Calculated properties

r²SCAN+rVV10 gives the (001) surface plane of Ga2AlAsTe3 (Cm, monoclinic) (top layer a half layer of Ga, then Te) an averaged surface energy E_surf of 0.50 J/m2 and a mean tensile surface stress τ (in-plane average) of 0.0 N/m. r2SCAN predicts that the (10-11) surface of SnV2O6 (P-31m) (ending in O over O and V) has an isotropic surface stress f (tensile positive) of 0.9 N/m. r²SCAN with HSE06 band edges gives a P_Si center in NaAlSiO4 (Pca21, orthorhombic) (4a (0.03, 0.44, 0.62), allowed μ_i giving the lowest defect ΔH_f) (remark: further charges may be stable) a ΔE_f(q = +1) with the Fermi energy at the VBM of -3.56 eV and a ΔE_f(q = -1) with the Fermi energy at the VBM of 8.05 eV. r2SCAN gives the (100) surface plane of Cu2AuGa (Pmmn, orthorhombic) (top layer Cu2AuGa, then Cu2AuGa) a surface energy σ of 1.1 J/m2. HSE06 gives the F_O–V_Ti complex in rutile (titania) (remark: sensitive to the host's soft mode; the host may rearrange around F_O–v_Ti(+1); F_O–v_Ti can rearrange into a lower defect; the host may rearrange around v_Ti(0)) an association energy ((F_O-V_Ti)^+1 formed from F_O^+1 + V_Ti^0, positive means attraction) of 0.32 eV. r2SCAN predicts that the (103) surface plane of Sr3V2H2O5 (Immm, orthorhombic) (top layer a half layer of O, then Sr, from the bulk band edges) has a conduction band minimum below the vacuum level of 2.4 eV. r2SCAN predicts that the silver–gold anti-site defect pair in Ca6AgAu2 (Immm, orthorhombic) (charge: 0) has a swap energy ΔE_swap for two nearby atoms of 0.26 eV. r²SCAN+rVV10 with HSE06 band edges gives an O_Bi center in Ba4Bi2O (I4mm, tetragonal) (site at 0 0 0.53, multiplicity 2, Wyckoff letter a) a no. of unpaired e⁻ (charge +1) of 0.00 and a no. of unpaired e⁻ (charge 0) of 1.